{"compound": "tetragonal MgCdAg2", "space_group": "P4/mmm", "method": "LDA", "remark": "doubtful: it includes the strain energy of another functional's geometry", "energy of mixing from MgAg and CdAg in the Pm-3m structure [meV/atom]": -15.26}
{"compound": "tetragonal Na2HF", "space_group": "P4/mmm", "method": "PET-OMAD-S (machine-learned potential)", "shear modulus (Hill average) [GPa]": 26.86, "Young's modulus (Hill average) [GPa]": 62.00, "highest zone-centre vibration of the computed cell [cm⁻¹]": 838.5, "energy of mixing from NaF and NaH in the Fm-3m structure [meV/atom]": 0.665, "Poisson's ratio (Hill average)": 0.154, "longitudinal speed of sound in a polycrystal [km/s]": 5.593}